Computed values

Formula & System & Method & Remark & Result \\
\hline
OH-terminated Si(111) (one OH per surface Si atom) & band of the antisymmetric Si-C stretch of CH3 bonded to Si (mixed with the rock of CH3 bonded to Si; 2 modes per cell) at the reacting site after the step O-H* + SiMe3(NMe2) → O-SiMe3* + HNMe2, 1.2 nm² surface cell & rev-vdW-DF2 & an idealized termination; the product may have lower forms & mean length of the stretching bonds 1.873 Å \\
amorphous SiO2 with 4.1 OH per nm² & band of the Hf-N stretch of N bonded to two C and Hf (mixed with the rock of CH3 bonded to N; symmetric N-C stretch of CH3 bonded to N; one mode per cell) at the reacting site before the step O-H* + (O)2Hf(C5H5)(NMe2)* → (O)3Hf(C5H5)* + HNMe2 (earlier: HfCp(NMe2)3 binds at O-H and loses NMe2 as HNMe2, then the grafted group loses NMe2 as HNMe2 to another O-H), 1.5 nm² cell & r²SCAN+rVV10 & one small patch, and a learned potential made the glass & mean length of the stretching bonds 2.005 Å; Cartesian force constant between the bond's two atoms (along the bond) 18.7 eV/Å²; share of the named motion in the band 47 % \\
hydroxyl-covered (0001) face of alpha-Al2O3 with 15.3 bridged OH groups/nm² & band of the antisymmetric Al-O stretch of O bonded to two Al and Hf (mixed with the skeletal bend at Hf bonded to Cl and three O; 3 modes per cell) at the reacting site after the step O-H* + (O)2HfCl2* → (O)3HfCl* + HCl (earlier: HfCl4 binds at O-H and loses Cl as HCl, then the grafted group loses Cl as HCl to another O-H), 1.4 nm² surface cell & r²SCAN+rVV10 & the product may have lower forms & mean length of the stretching bonds 1.820 Å; Cartesian force constant between the bond's two atoms (along the bond) 8.8 eV/Å² \\
W(110) covered by half a monolayer of O in 3-fold hollow sites with (2×1) periodicity & band of the C-H stretch of CH3 bonded to N (the lower in wavenumber of 2 such; one mode per cell) at the reacting site after the step SiMe3(NMe2) → SiMe3* + NMe2*, 1.1 nm² surface cell & rev-vdW-DF2 & the product may have lower forms & mean length of the stretching bonds 1.118 Å \\
amorphous InGaZnO4 with a surface OH density of 6.9 nm⁻² & band of the antisymmetric Si-H stretch of SiH2 bonded to two O (one mode per cell) at the reacting site after the step O-SiH2(NEt2)* + H2O → O-SiH2(OH)* + HNEt2 (earlier: SiH2(NEt2)2 binds at O-H and loses NEt2 as HNEt2), 1.2 nm² surface cell & PBEsol & one small patch, and a learned potential made the glass; the product may have lower forms & mean length of the stretching bonds 1.515 Å \\
β-Si3N4(0001) with 6.0 NH2 and 6.0 NH per nm² & band of the symmetric N-H stretch of weakly hydrogen-bonded NH2 bonded to Hf and Si (one mode per cell) at the reacting site after the step N-Hf(NH2)(NEtMe)2* + NH3 → N-Hf(NH2)2(NEtMe)* + HNEtMe (earlier: Hf(NEtMe)4 binds at N-H and loses NEtMe as HNEtMe, then NH3 replaces the grafted group's NEtMe with NH2, releasing HNEtMe), 1.5 nm² cell & r²SCAN+rVV10 & the product may have lower forms & mean length of the stretching bonds 1.017 Å; Cartesian force constant between the bond's two atoms (along the bond) 40.1 eV/Å²; hydrogen-bond length from H to N 2.60 Å \\
bare (111)-oriented Ir & band of the C-H stretch of CH bonded to two C, Ir and Ru (one mode per cell) at the reacting site after the step Ru(EtCp)2 → C14H17Ru* + H* (Ru(EtCp)2 dissociates at a C-H bond of an ethyl's CH3), 1.0 nm² surface cell & rev-vdW-DF2 & the product may have lower forms & mean length of the stretching bonds 1.146 Å \\
(2×2)-O/Ru(0001), 0.25 ML in hcp hollow sites & band of the antisymmetric Ru-O stretch of O bonded to In and three Ru (2 modes per cell) at the reacting site after the step InMe3 → InMe2* + Me*, 1.0 nm² surface cell & r²SCAN+rVV10 & the product may have lower forms & mean length of the stretching bonds 2.076 Å; Cartesian force constant between the bond's two atoms (along the bond) 6.8 eV/Å² \\
bare (110)-oriented Mo & band of the C-H stretch of CH3 bonded to C (the higher in wavenumber of 2 such; one mode per cell) at the reacting site before the step Et* → CH2=CH2* + H* (earlier: Et is adsorbed alone), 1.1 nm² surface cell & rev-vdW-DF2 & - & mean length of the stretching bonds 1.101 Å \\
HfO2(001) (monoclinic, hydroxylated, 7.6 bridging OH/nm²) & band of the antisymmetric Si-C stretch of CH3 bonded to Si (mixed with the rock of CH3 bonded to Si; 2 modes per cell) at the reacting site after the step O-H* + SiMe3(NMe2) → O-SiMe3* + HNMe2, 1.1 nm² surface cell & rev-vdW-DF2 & the product may have lower forms & mean length of the stretching bonds 1.879 Å \\